First-principles data

We ran B2GP-PLYP-D3(BJ)//ωB97X-D3(BJ) on the gas-phase dissociation Hf(NEt2) → Hf + NEt2 (remark: not checked against measurements; an atom's spin-orbit lowering may be too small) and found that its bond dissociation energy at 0 K is 4.01 eV. We ran HSE06-D3(BJ)//r2SCAN+rVV10 on the reaction N-H* + Hf(NO3)4 → N-Hf(NO3)3* + HNO3 at a full inhibitor layer of acetic acid (bound by AcOH + NH2* → C2H3O2* + NH3; 4.3 per nm²) on NH<sub>2</sub>/NH-terminated amorphous Si<sub>3</sub>N<sub>4</sub> (4.3 NH<sub>2</sub>/nm², 4.3 NH/nm²) (lateral cell area: 1.16 nm²) (remark: not checked against measurements; from a constrained structure, not a true saddle; its edge-sharing tetrahedra may be unusually reactive; one patch of a glass that a learned potential made; the slab has a lower form) and found that its saddle-point energy relative to the isolated reactants is 0.78 eV, its ΔE‡ (from the adsorbed state) is 1.94 eV and its transition-state energy difference between the inhibited and uninhibited surfaces (inhibited − uninhibited, each at its best site) is 1.57 eV. When the reaction [C4H10O2Si]H* + MoO2Cl2 → [C4H10O2Si]MoO2Cl* + HCl at a full inhibitor layer of butyltrihydroxysilane (bound by Si(nBu)(OH)3 + H* → SiC4H11O2* + H2O; 2.8 per nm²) on a-SiO<sub>2</sub> slab with 4.1 surface OH per nm² (A = 1.45 nm², P = 10 Pa) is calculated with transition-state theory on ωB97M-V//r2SCAN+rVV10 (remark: not checked against measurements; one patch of a glass that a learned potential made; the slab has a lower form; with estimated vibrations), the log10 of net reaction events per site per second at 250 °C, disregarding competing reactions is 1.7, the log10 of net reaction events per site per second at 400 °C, disregarding competing reactions is 1.1 and the log10 of net reaction events per site per second at 550 °C, disregarding competing reactions is 0.7. We ran DD-PBE0 on chlorine incorporated in place of oxygen in an amorphous oxide of In, Ga and Zn in the atomic ratio 1:4:1 (in place of an O atom that had two Ga neighbors at 1.83 and 1.87 Å and one In neighbor at 2.25 Å) (remark: a learned potential made the glass; not checked against measurements; one site in one model) and found that its E<sub>c</sub> − ε(+1/-1) is -0.09 eV.